* SiO2 on Si(001) under 1.5% biaxial tension, Si dangling bond (backed by three Si, a model of the Pb1 centre) near the interface, 1.1 Å from interface 1 on the Si side: TASK (remark: one site in one model; one charge is only metastable; the same calculation in HSE06 failed its lab check) transition level above valence band of Si (+1/0) -0.30 eV, transition level above valence band of Si (0/-1) 0.82 eV
* a Si dangling bond (backed by three Si) near the interface of HfO2/SiO2 on Si(001) (model 2), 0.8 Å into the Si from interface 1, the upper (001) face of Si against SiO2: TASK (remark: one site in one model; one charge is only metastable; the same calculation in HSE06 failed its lab check) transition level above valence band of Si (+1/0) -0.24 eV
* interface between Si4O5N2 and Si(001), Si dangling bond (backed by three Si, a centre of the Pb family) with added S near the interface, 0.9 Å from interface 1 on the Si side: r2SCAN (remark: one site in one model; a metastable level in HSE06; a lower structure may be missing; the passivant also bonds to other atoms; a nearby site is lower; a lower state of another sort isn't counted; the same calculation in HSE06 missed its lab check) transition level above valence band of Si (0/-1) 0.14 eV
* V_N near the Si3N4/Si(111) interface, z = 4.2 Å into a-Si3N4 (z = 0 at interface 2), bonding neighbors: 3 Si: HISS (remark: one site in one model; includes a wider rearrangement of the stack; not converged with the cell's size; the same calculation in HSE06 missed its lab check) transition level above valence band of Si (+1/0) 0.94 eV